First-principles data

r2SCAN0 gives K₂PdSe₂ [#71] a calculated smallest direct gap of 3.244 eV.

HSE06+D3 predicts that As₂SO₂ [#5] (under biaxial strain of +4.5% in the (001) plane) has a longest distance from O to its first shell of neighbours of 1.807 Å and a strain normal to the (001) plane of -1.244 %.